Computed values

SrMg7Al5 [Cm], neutral magnesium vacancy (V_Mg) (next to 5 Al, 8 Mg and 1 Sr), supercell size: 26 atoms
functional: DFT-HSE06
average DOS within approximately ±0.4 eV of the Fermi level: 0.358 states/eV per atom

RuI3 [P63/mcm]
functional: DFT-r2SCAN
remark: doubtful: a missing or small moment may come from starting with too little spin, or none
average DOS within approximately ±0.4 eV of the Fermi level: 0.871 states/eV per atom

BaMg6Ag4 [P-6m2], neutral silver-on-magnesium antisite (Ag_Mg) (12-fold site), relative to the pure elements, supercell of 33 atoms
functional: DFT-PBEsol
E_f: 0.2 eV

(010) ZrCoGe surface [Pnma], 7.8 Å thick layer
functional: DFT-r2SCAN
work function: 4.3 eV

(101) NiAlNO surface [P4/nmm], 15.6 Å thick layer
functional: DFT-r2SCAN
work function: 4.1 eV

KNaZnSe2, (001) film, about 8 Å thick (on the ordered crystal's own axes), with Te for the outermost Se
functional: DFT-HSE06
conduction band minimum below the vacuum level: 2.5 eV

(11-20) BaPdAg2 surface [R-3m], 6.9 Å thick layer
functional: DFT-HSE06
remark: doubtful: it includes the strain energy of another functional's geometry
surface energy σ: 0.7 J/m2

MgAuBiTe3 [P21/m]
functional: DFT-PBEsol
shortest interatomic distance: 2.674 Å

Y2RhPt5 [Pbam], neutral platinum vacancy (V_Pt) (site 2 of 3), relative to the pure elements, supercell of 32 atoms
functional: DFT-PBEsol
E_f: 1.9 eV

TaB2 (tantalum diboride) [I4_1/amd], (100) slab, 6.4 Å thick layer
functional: BEEF-vdW
average DOS within approximately ±0.2 eV of the Fermi level: 0.211 states/eV per atom

Pt2CuAl [P4/mmm], substitutional silicon impurity at the aluminum site (Si_Al), dopant: Si, 25%
functional: BEEF-vdW
average DOS within approximately ±0.4 eV of the Fermi level: 0.226 states/eV per atom

Cd2GeAs4 [Pnma], substitutional lead impurity at the germanium site (Pb_Ge), 1/4 substitution
functional: DFT-PBEsol
ΔE_sub: 0.7 eV

Rh5Ni4 [I4/mmm]
functional: DFT-HSE06
average DOS within approximately ±0.2 eV of the Fermi level: 0.380 states/eV per atom
spin polarization near the Fermi level: -29.11 %
largest on-site spin moment: 1.242 Bohr magnetons

ScHfCoZn [P4mm]
functional: PET-OMat-S (machine-learned potential)
remark: without LO-TO splitting
highest phonon wavenumber at q = 0 (without LO–TO splitting): 230 cm⁻¹

(100) GaAl2As3 surface [Pmn2_1], 10.0 Å thick layer
functional: DFT-HSE06
average nearest-neighbor distance ⟨d_NN⟩: 2.440 Å
film thickness measured between the outermost atomic centers: 8.488 Å
shortest interatomic distance: 2.418 Å

(001) Ni2HfSi surface [Pmma], 12.1 Å thick layer
functional: DFT-PBEsol
average DOS within approximately ±0.2 eV of the Fermi level: 0.749 states/eV per atom

Y3RhNi [P21/m], (110) surface, 13.7 Å film
functional: DFT-HSE06
remark: doubtful: it includes the strain energy of another functional's geometry
surface energy σ: 1.3 J/m2

Y2ZrSb3 [I4/mmm], (001) surface, 9.0 Å film
functional: DFT-r2SCAN
work function: 3.5 eV

Ag3SbF12 [P-1], neutral F vacancy (site 2 of 6), 32-atom cell
functional: DFT-PBEsol
remark: doubtful
cell spin magnetic moment: 0.456 Bohr magnetons
largest on-site spin moment: 0.111 Bohr magnetons

(110) Ti2Rh surface [I4/mmm], 10.7 Å thick layer
functional: DFT (LDA)
remark: doubtful: it includes the strain energy of another functional's geometry
surface energy σ: 2.5 J/m2

HfTaV2Ge2 [P4mm], substitutional scandium impurity at the hafnium site (Sc_Hf), 1/4 substitution
functional: DFT-HSE06
average DOS within approximately ±0.4 eV of the Fermi level: 0.308 states/eV per atom

Mg2SiO4 (magnesium orthosilicate) [Cmc2_1], substitutional chromium impurity at the magnesium site (Cr_Mg) (4-fold site), 1/12 substitution
functional: DFT-PBEsol
ΔE_sub: 3.4 eV

ordered InAs0.875Sb0.125 [P-4m2], substitutional titanium impurity at the indium site (Ti_In) (next to 3 As and 1 Sb), 1/16 substitution
functional: MACE-MPA-0 (machine-learned potential)
ΔE_sub: 0.3 eV

RhCoCu2Al6 [P3m1]
functional: HISS
average DOS within approximately ±0.4 eV of the Fermi level: 0.236 states/eV per atom